Computed values

Crystal, Space group, Theory, Density of states within about 0.4 eV of the Fermi level [states/eV per atom], Spin polarisation near the Fermi level [%], Largest spin moment on one atom [μB]
sodium thulium selenide (NaTmSe2), "R-3m, #166", rMS-RPBEl, 0.879, -80.47, 1.715